{"formula": "amorphous Ga-Zn-O with Ga:Zn = 2:1", "case": "Ga atom (bonded to 4 O at 1.83 to 1.87 Å) (the 2nd highest in coupling of 3 such), defect-free, quenched sample 6", "xc": "HSE06 on r2SCAN geometries", "remark": "such values missed their lab check; a learned potential made the glass", "NQCC C_Q for Ga-71 [MHz]": -11.9}
{"formula": "amorphous Ga-Zn oxide (Ga:Zn = 5:1)", "case": "Ga atom (bonded to 6 O; 3.61 Å from the defect) at an O vacancy holding two H (charge +2; as one H on metal and a hydroxyl; the missing O was bonded to 3 Ga; nearest metals Ga at 1.8 Å, Ga at 1.8 Å, Ga at 2.5 Å, Ga at 3.3 Å and Ga at 3.4 Å)", "xc": "r²SCAN", "remark": "such values missed their lab check; a learned potential made the glass", "NQCC C_Q for Ga-71 [MHz]": 27.3, "EFG asymmetry parameter η": 0.36}
{"formula": "amorphous In-Ga-O with In:Ga = 1:5", "case": "Ga atom (bonded to 4 O; to 5 O without the defect; 3.96 Å from the defect) at an O vacancy holding one H (charge -1; as H on metal; the missing O was bonded to 1 In and 2 Ga; nearest metals Ga at 1.3 Å, Ga at 2.0 Å, In at 2.2 Å, Ga at 3.5 Å and Ga at 3.6 Å)", "xc": "LAK on r2SCAN geometries", "remark": "such values missed their lab check; a learned potential made the glass; metals trap two of the electrons, and in HSE06 such forms are almost never as stable as charge +1; the sign means little, as η is near 1", "NQCC C_Q for Ga-71 [MHz]": -17.7}
{"formula": "a-Ga₂O₃", "case": "Ga atom (bonded to 5 O; 3.74 Å from the defect) at interstitial H (charge -1; as H on metal; nearest metals Ga at 1.6 Å, Ga at 2.3 Å, Ga at 3.0 Å, Ga at 3.1 Å and Ga at 3.2 Å)", "xc": "HSE06 on r2SCAN geometries", "remark": "such values missed their lab check; a learned potential made the glass; usually not the lowest form at this charge", "NQCC C_Q for Ga-71 [MHz]": -16.1}
{"formula": "amorphous In-Ga-O with In:Ga = 1:2", "case": "Ga atom (bonded to 4 O; to 5 O without the defect; 2.19 Å from the defect) at an O vacancy holding one H (charge +1; as H on metal; the missing O was bonded to 3 Ga; nearest metals Ga at 1.7 Å, Ga at 1.9 Å, Ga at 2.2 Å, In at 3.2 Å and Ga at 3.7 Å)", "xc": "LAK on r2SCAN geometries", "remark": "such values missed their lab check; a learned potential made the glass; includes a lasting rearrangement of the glass", "NQCC C_Q for Ga-71 [MHz]": -17.2}
{"formula": "In-Ga-Zn oxide (amorphous, 2:3:1 metal atomic ratio)", "case": "Ga atom (bonded to 4 O and 1 H; to 4 O without the defect; 1.69 Å from the defect) at interstitial H (charge -1; as H on metal; nearest metals Zn at 1.6 Å, Ga at 1.7 Å, Ga at 3.2 Å, Ga at 3.5 Å and Zn at 3.6 Å)", "xc": "LAK on r2SCAN geometries", "remark": "such values missed their lab check; a learned potential made the glass; usually not the lowest form at this charge", "NQCC C_Q for Ga-71 [MHz]": 16.9}
{"formula": "In-Ga-Zn oxide (amorphous, 1:4:1 metal atomic ratio)", "case": "Ga atom (neighbours O at 1.88, 1.89 and 1.93 Å; H at 1.53 Å; nearest metal Ga at 2.87 Å; 1.53 Å from the defect) at an O vacancy holding one H (charge -1; as H on metal; the missing O was bonded to 3 Ga; nearest metals Ga at 1.7 Å, Ga at 1.7 Å, Ga at 1.7 Å, Ga at 3.5 Å and Ga at 3.7 Å)", "xc": "r²SCAN", "remark": "such values missed their lab check; a learned potential made the glass; metals trap two of the electrons, and in HSE06 such forms are almost never as stable as charge +1", "NQCC C_Q for Ga-71 [MHz]": -35.1, "EFG asymmetry parameter η": 0.26}
{"formula": "amorphous In-Ga-Zn oxide (In:Ga:Zn = 1:2:1)", "case": "Ga atom (bonded to 5 O; 3.52 Å from the defect) at interstitial H (charge -1; as H on metal; nearest metals Zn at 1.6 Å, Zn at 1.8 Å, Zn at 2.9 Å, In at 3.3 Å and Ga at 3.5 Å)", "xc": "HSE06 on r2SCAN geometries", "remark": "such values missed their lab check; a learned potential made the glass; usually not the lowest form at this charge; includes a lasting rearrangement of the glass", "NQCC C_Q for Ga-71 [MHz]": -17.0}